Simulation summary

- BeGeSi29N40 [P1]: HSE06 calculated band gap E_g 4.4 eV
- Ti3Se4Br2 [C2/m]: PBEsol magnetic moment per atom 0.0 μB/atom
- Y2CF2 [P-3m1], interstitial hydrogen atom (H_{i}): r²SCAN, against HSE06's band edges donor ionization energy ΔE_D from the conduction band edge 0.33 eV, acceptor energy level E_A measured from the top of the valence band 1.62 eV, deepest defect level measured from the nearest band edge 0.33 eV, E_f(H_i⁺, E_F = E_VBM) -0.70 eV
- CsRbSe2 [Pmc21]: G₀W₀@r²SCAN calculated G₀W₀ gap 3.13 eV
- KYNb2Cl12 [P4/mcc]: r²SCAN+rVV10 ΔH_f -1.9 eV atom⁻¹
- InF3 [R-3c]: HSE06+D3 calculated band gap E_g 6.5 eV [measured: band gap = 8.2 eV]
- Ac4PoTe5 [P21/c]: r²SCAN+rVV10 magnetic moment per atom 0.0 μB/atom
- NaBiS2 [P2/c]: HSE06 with spin-orbit coupling E_g,dir − E_g (HSE06+SOC) 0.01 eV, E_g(HSE06) − E_g(HSE06+SOC) 0.82 eV
- (100) Au2SiO3 surface [P41]: r2SCAN (remark: may be polar) surface energy γ 0.9 J/m2
- AgIn3As2S2 [P-4m2]: r²SCAN+rVV10 theoretical density 5.29 g/cm3, energy relative to competing phases 42 meV per atom, E_coh 3.36 eV atom⁻¹
- Cs2Hg3C22 [P-1]: r2SCAN (remark: with most of the surface rearranged) largest {hkl} Wulff area fraction 79 %
- NaMgZnBeScSe5 [Pm]: HSEsol calculated minimum direct band gap 2.22 eV, theoretical density 4.45 g/cm3, energy relative to competing phases 49 meV per atom
- Cs3LiMgGaAs3 [Aem2], (100) surface: r²SCAN+rVV10 ionization potential (semilocal DFT) 1.43 eV, E_vac − E_CBM (semilocal DFT) 0.25 eV
- NaCu6O8 [Fm-3m]: r2SCAN atomic volume 12 Å³ per atom
- (01-11) Th2PO2 surface [P-3m1]: r2SCAN work function 2.2 eV
- TaNiB [Pnma]: r2SCAN bulk modulus K 291 GPa
- ZrTiSi3Se [Cmcm]: r2SCAN ΔH_f -0.9 eV atom⁻¹
- Ba32Y16CuO48F15 [Cm]: HSE06 calculated band gap E_g 3.6 eV
- Ho2Te3 [C2/m], element: Te: r²SCAN+D4 formation energy of a surface Te vacancy 3.44 eV
- Na4PtOS2 [Pbam]: r2SCAN atomic volume 18 Å³ per atom
- Zr5Ge4 [P1], temperature: 1200: PET-MAD thermal expansion anisotropy (α_max − α_min along the cell axes) from 300 K to 1200 K in MD with a universal potential 1.3 ppm/°C
- Pb8Zr7TcO24 [R3]: HSEsol theoretical density 8.33 g/cm3, energy relative to competing phases 47 meV per atom
- Al7Zr18N12 [Pmma]: PBEsol magnetic moment per atom 0.0 μB/atom
- Ca3Pd15Bi2 [P63/mmc]: r2SCAN atomic volume 17 Å³ per atom
- (001) SrSnTe2 surface [Pm]: r2SCAN (remark: may be polar) surface energy γ 0.3 J/m2
- Sc4Zr2Nb4GeC8 [R-3m]: r2SCAN calculated band gap E_g 0.0 eV
- NaLi3TiTeSe3 [Pnma]: r²SCAN+rVV10 ΔH_f -1.3 eV atom⁻¹
- BaAu2Te2 [Fmmm]: HSE06 calculated minimum direct band gap 1.57 eV, calculated energy gap including spin-orbit interaction 1.07 eV
- (100) Pd3Hg7 surface [Immm], slab: large: r2SCAN r²SCAN adsorption energy of O 1.93 eV, adsorption energy of OOH calculated with the r²SCAN functional 4.09 eV, atomic oxygen adsorption energy minus OOH adsorption energy from the r²SCAN meta-GGA -2.16 eV
- Rb2Os2O9 [C2/m]: r2SCAN first-step weight loss due to O2 release 0.8 %
- TaNb3N4 [P-6m2]: r2SCAN magnetic moment per atom 0.0 μB/atom
- KNi2GaO6 [P-31m]: r²SCAN+U shear modulus 32 GPa, Young's modulus (Y) 84 GPa